Simulation summary

amorphous SiO2 with 4.1 OH per nm², reaction O-[C3H9Si]* + MoOF4 → O-MoOF3* + [C3H9Si]F at a full inhibitor layer of (dimethylamino)trimethylsilane (bound by SiMe3(NMe2) + H* → SiC3H9* + C2H7N; 2.8 per nm²), 1.45 nm² cell, gas at 10 Pa
functional: transition-state theory on ωB97M-V//r2SCAN+rVV10
remark: not checked against measurements; one patch of a glass that a learned potential made; the separated products may be too high; the slab has a lower form; with estimated vibrations
Arrhenius-form activation energy for release of the gaseous product from the surface at 400 °C: 0.88 eV
log10 of the first-order rate constant for desorption of the gaseous product in s⁻¹ at 400 °C: 12.4